DFT results

crystal	system	method	remark	result
second intermediate in the aqueous cleavage of the Si-N bond of Si(NHSiH3)2F-NHSiH3 (a cluster model of silicon nitride) by acid hydrolysis with H3O⁺	3 further explicit waters, etchant at 1 mol/L, associative path; at this point: adduct	B3LYP-D4/C-PCM	-	Si-N bond distance (bond to the leaving group) 1.726 Å; d(Si–O) of the new bond 1.709 Å; angle between the newly bound group and the leaving group at the reaction center 119 °
H3PO4-facilitated splitting of the Si–N linkage of Si(NH2)3-NHSi(OH)3 (a molecular model of silicon nitride) by water in aqueous media	microsolvated by 3 extra waters, 1 mol/L etchant, associative route, not the most favorable path found	r²SCAN-D4/SMD//B3LYP-D4	this method missed its lab check; ωB97M-V's Si-N barriers are far below those from measured etch rates	Gibbs free energy of activation ΔG‡ at 25 °C for the greatest climb from the reactants or any previously reached minimum 48.2 kJ/mol
electron-impact ion-pair formation from gas-phase SiF2Cl giving SiF2⁺ and Cl⁻	-	CCSD(T)//ωB97X-D3(BJ)	not checked against measurements	0 K thermochemical limit for the reaction 9.82 eV
α-cristobalite SiO2(101) slab terminated with F at an areal density of 4.9 nm⁻²	etch step (*O)3SiF + HCl(g) → (*O)2SiClF + *OH (HCl breaking the Si-O back bond), computational cell spanning 1.63 nm² in the surface plane	transition-state theory on HSE06-D3(BJ)//r²SCAN+rVV10	r2SCAN+rVV10 missed its lab check on barriers	log10 of the forward rate per vacant site (s⁻¹) from the gas at a reactant partial pressure of 1 Torr and 25 °C -20.3; log10 of the forward rate per vacant site (s⁻¹) from the gas at a reactant partial pressure of 1 Torr and 250 °C -10.6; log10 of the forward rate per vacant site (s⁻¹) from the gas at a reactant partial pressure of 1 Torr and 600 °C -5.3; log10 of the forward rate constant (s⁻¹) at 25 °C, starting from the adsorbed reactant -15.0; log10 of the forward rate constant (s⁻¹) at 250 °C, starting from the adsorbed reactant -4.2
N(CH3)2 on Al-terminated theta-CuAl2(001)	1.46 nm² of surface per periodic cell	rev-vdW-DF2	the surface itself rearranges; at best metastable in rev-vdW-DF2; may be far too high, as forms that rebuild the surface were set aside	surface work function at 6.2 adsorbates/nm² 2.86 eV
gas-phase dissociative ionization e⁻ + SiCl2(NMe2)2 → SiCl2(NMe2) + NMe2⁺ + 2 e⁻	-	r²SCAN-D4//ωB97X-D3(BJ)	not checked against measurements; a ground state's spin is unsure; the ion is taken intact, though it has a lower isomer	0 K thermochemical limit for the reaction 12.40 eV
GeF(NH2)3 → GeF(NH2)2 + NH2 (gas phase)	-	ωB97M-V//ωB97X-D3(BJ)	not checked against measurements	bond dissociation energy at 0 K 3.79 eV
interstitial oxygen in amorphous indium zinc oxide (In:Zn = 5:1)	at a site where it rests at charge 0 as a peroxide ion, with O bonded to Zn at 2.05 Å, In at 2.30 Å, In at 2.37 Å, and O bonded to In at 2.12 Å, In at 2.23 Å, In at 2.39 Å	DFT-r2SCAN	a learned potential made the glass; not checked against measurements, and a related check on crystals missed; a single hole may be bound too weakly; one site in one model; includes a lasting rearrangement of the glass	(0/-1) defect level below the bottom of the conduction band 0.82 eV; (0/-1) defect level above the top of the valence band 0.05 eV